Calculated properties

Task: estimate the LDA (VWN) result for Ti3Zn2Ga (P-3m1) (on the lattice of Sc3Zn2Ga).
Answer: computed band gap E<sub>g</sub> 0.00 eV

Task: estimate the rVV10 result for monoclinic WMo<sub>2</sub>S<sub>4</sub>Te<sub>2</sub> (Cm) (+1% uniaxial strain along [010]).
Answer: longest S bond length in the first coordination shell 2.465 Å and average transverse strain -0.250 %

Task: estimate the SG4 result for monoclinic ordered Cs<sub>0.5</sub>Rb<sub>0.5</sub>Br<sub>2</sub> (C2/m) (remark: doubtful).
Answer: directional harmonic mean hole mass ⟨1/m<sub>h</sub>*⟩⁻¹ 0.964 m0

Q: What does r²SCAN+D3(BJ) give for hexagonal NbHfS<sub>4</sub> (P-6m2)?
A: The DOS within ~0.2 eV of E<sub>F</sub> is 0.540 states/eV per atom.